{"formula": "aqueous cleavage of the Ge-Ge bond of Ge(OGeH3)(GeH3)2-GeH3 (a cluster model of germanium under its native oxide) by water", "case": "alt. to lowest path found, direct mechanism with no adduct intermediate, pure H₂O, 3 additional explicit H₂O", "xc": "ωB97M-V/C-PCM//B3LYP-D4", "remark": "this method missed its lab check; ωB97M-V's barriers for Ge and SiGe are far above those from measured etch rates", "Gibbs energy barrier at 25 °C (largest rise from the reactants or any minimum reached first) [kJ/mol]": 164.9}
{"formula": "aqueous cleavage of the Si-H bond of SiH(NH2)2-H (a cluster model of hydrogen-rich nitride or polysilazane) by water", "case": "pure water, 3 explicit water molecules added, via the associative pathway", "xc": "ωB97M-V/C-PCM//B3LYP-D4", "remark": "this method missed its lab check; another path, with a much lower barrier, may be taken instead", "Gibbs energy barrier at 25 °C (largest rise from the reactants or any minimum reached first) [kJ/mol]": 76.4, "log10 of the Eyring rate per bond in s⁻¹ (25 °C, in pure water)": -0.6}